Simulation summary

Formula; Symmetry; Method; Remark; Energy of mixing ΔE_mix (reference states: Zr3SnO8 and Hf3SnO8, both in space group P-43m) [meV/atom]
hafnium zirconium tin oxide (HfZr2SnO8); P-42m; WC; doubtful: it includes the strain energy of another functional's geometry; 0.265